Simulation summary

Within detailed balance with unit sticking on RPBE//rev-vdW-DF2, BH2OC(CH3)(CHC(CH3)(O)) on the (110) surface of molybdenum (remark: the same calculation in rev-vdW-DF2 missed its lab check on binding energies) is found to have a desorption rate constant at 200 °C, log10(k/s⁻¹) of 4.7, a desorption rate constant at 300 °C, log10(k/s⁻¹) of 7.4 and a desorption rate constant at 400 °C, log10(k/s⁻¹) of 9.2.